DFT results

1. Hf$_{3}$Sn (space group #194): hybrid DFT (HSE06) D(E) averaged from about 0.2 eV below to about 0.2 eV above E$_{F}$ 0.643 states/eV per atom
2. BaLa$_{2}$Au (space group #99): DFT (r2SCAN) D(E) averaged from about 0.2 eV below to about 0.2 eV above E$_{F}$ 1.306 states/eV per atom, mean carrier speed at the Fermi energy 2.677 10⁵ m/s, ħω_p (directional average) 3.266 eV, free-carrier plasma energy in the ab plane 3.380 eV, free-carrier plasma energy in the c direction 3.024 eV, product of resistivity and electron mean free path, averaged over directions 16.65 10⁻¹⁶ Ω m²
3. cubic Laves phase NbCo$_{2}$, +3% biaxial strain in the (001) plane, other dimensions held: LDA (VWN) D(E) averaged from about 0.2 eV below to about 0.2 eV above E$_{F}$ 1.725 states/eV per atom
4. Hf3Rh (space group Fm-3m): hybrid DFT (HSE06) D(E) averaged from about 0.2 eV below to about 0.2 eV above E$_{F}$ 1.106 states/eV per atom, mean carrier speed at the Fermi energy 4.376 10⁵ m/s
5. Ti$_{2}$As (space group #129): hybrid DFT (HSE06) D(E) averaged from about 0.2 eV below to about 0.2 eV above E$_{F}$ 0.502 states/eV per atom
6. Ni$_{3}$Sn$_{4}$ (space group #12), at 15 GPa: DFT (r2SCAN) D(E) averaged from about 0.2 eV below to about 0.2 eV above E$_{F}$ 0.337 states/eV per atom
7. Ru$_{6}$GeSi$_{2}$ (space group #189), on the lattice of Pd6GeSi2: DFT (PBEsol) D(E) averaged from about 0.2 eV below to about 0.2 eV above E$_{F}$ 1.254 states/eV per atom, degree of spin polarisation around E$_{F}$ -20.12 %, highest spin moment of any atom 0.374 μB
8. Nb$_{4}$C$_{2}$SnS (space group #187): DFT (r2SCAN) D(E) averaged from about 0.2 eV below to about 0.2 eV above E$_{F}$ 0.418 states/eV per atom
9. BaPtAs2 (space group Cmcm): DFT (r2SCAN) D(E) averaged from about 0.2 eV below to about 0.2 eV above E$_{F}$ 0.329 states/eV per atom
10. IrCuAl2 (space group P4/mmm): HSEsol D(E) averaged from about 0.2 eV below to about 0.2 eV above E$_{F}$ 0.184 states/eV per atom, mean carrier speed at the Fermi energy 9.450 10⁵ m/s
11. TiTaWMo (space group Cmm2): DFT (LDA) D(E) averaged from about 0.2 eV below to about 0.2 eV above E$_{F}$ 1.050 states/eV per atom, mean carrier speed at the Fermi energy 3.976 10⁵ m/s
12. PbSi$_{3}$Ge$_{4}$ (space group #160), -2.25% biaxial strain in the (0001) plane: rev-vdW-DF2 D(E) averaged from about 0.2 eV below to about 0.2 eV above E$_{F}$ 0.185 states/eV per atom, elastic strain energy 10.61 meV atom⁻¹, mean in-plane stress σ$_{∥}$ (positive = tensile) -2.804 GPa
13. La$_{2}$CuC (space group #71): DFT (PBEsol) D(E) averaged from about 0.2 eV below to about 0.2 eV above E$_{F}$ 0.868 states/eV per atom, mean carrier speed at the Fermi energy 3.077 10⁵ m/s, G$_{H}$ 19.06 GPa, VRH-averaged elastic modulus E 49.58 GPa, ħω_p (directional average) 3.478 eV, product of resistivity and electron mean free path, averaged over directions 16.07 10⁻¹⁶ Ω m²
14. LaHfAs2 (space group R-3m): DFT (r2SCAN) D(E) averaged from about 0.2 eV below to about 0.2 eV above E$_{F}$ 0.386 states/eV per atom, mean carrier speed at the Fermi energy 6.282 10⁵ m/s, ħω_p (directional average) 4.454 eV, free-carrier plasma energy in the ab plane 4.508 eV, free-carrier plasma energy in the c direction 4.343 eV, product of resistivity and electron mean free path, averaged over directions 17.34 10⁻¹⁶ Ω m²
15. φ-AgIn$_{2}$ (space group #140), -4.5% biaxial strain in the (110) plane: r²SCAN+D4+SOC D(E) averaged from about 0.2 eV below to about 0.2 eV above E$_{F}$ 0.343 states/eV per atom, mean in-plane stress σ$_{∥}$ (positive = tensile) -4.434 GPa
16. MoP2 (space group Cmc21): DFT (LDA) D(E) averaged from about 0.2 eV below to about 0.2 eV above E$_{F}$ 0.176 states/eV per atom
17. AuCu$_{3}$ (space group #25): HSE12s D(E) averaged from about 0.2 eV below to about 0.2 eV above E$_{F}$ 0.206 states/eV per atom, mean carrier speed at the Fermi energy 11.94 10⁵ m/s
18. Heusler ScPd$_{2}$Sn, +3% uniaxial strain along [001]: HSE03 D(E) averaged from about 0.2 eV below to about 0.2 eV above E$_{F}$ 0.387 states/eV per atom, mean carrier speed at the Fermi energy 6.058 10⁵ m/s
19. Ba$_{2}$Zn$_{3}$S$_{5}$ (space group #65): DFT (r2SCAN) D(E) averaged from about 0.2 eV below to about 0.2 eV above E$_{F}$ 0.100 states/eV per atom
20. Sc$_{3}$N$_{2}$ (space group #164), +1.5% biaxial strain in the (0001) plane, other dimensions held: rSCAN D(E) averaged from about 0.2 eV below to about 0.2 eV above E$_{F}$ 0.325 states/eV per atom
21. YZrIr$_{2}$Al (space group #119): DFT (PBEsol) D(E) averaged from about 0.2 eV below to about 0.2 eV above E$_{F}$ 0.736 states/eV per atom
22. Al$_{7}$Sn$_{3}$ (space group #12): DFT (r2SCAN) (remark: doubtful) D(E) averaged from about 0.2 eV below to about 0.2 eV above E$_{F}$ 0.386 states/eV per atom
23. CaNiGe (space group #129): WC D(E) averaged from about 0.2 eV below to about 0.2 eV above E$_{F}$ 0.721 states/eV per atom
24. Sc6Al2O (space group Fm-3m): hybrid DFT (HSE06) D(E) averaged from about 0.2 eV below to about 0.2 eV above E$_{F}$ 0.821 states/eV per atom